Calculated properties

Within BEEF-vdW against the same mixture relaxed again, Na₃ReN₃ (space group P2₁/c, No. 14) (compare: mixture) is found to have a reaction energy for formation from competing phases with the BEEF-vdW functional of -32 meV per atom.